Simulation summary

| formula | space group | system | method | result |
|---|---|---|---|---|
| InO₆Y₃ | #148 | p-type conduction | HSE06 with spin–orbit coupling | largest ratio of power factor to scattering time at 300 K 17 ×10¹⁰ W/(m K² s); largest ratio of power factor to scattering time at 600 K 22 ×10¹⁰ W/(m K² s); largest ratio of power factor to scattering time at 900 K 24 ×10¹⁰ W/(m K² s) |
| BiFeO₆Pt | #163 | - | r2SCAN+U | vibrational free energy at 50 K 64 meV/atom; vibrational free energy at 100 K 63 meV/atom; vibrational free energy at 200 K 54 meV/atom; vibrational free energy at 298 K 37 meV/atom; vibrational free energy at 600 K -50 meV/atom; vibrational free energy at 1000 K -220 meV/atom |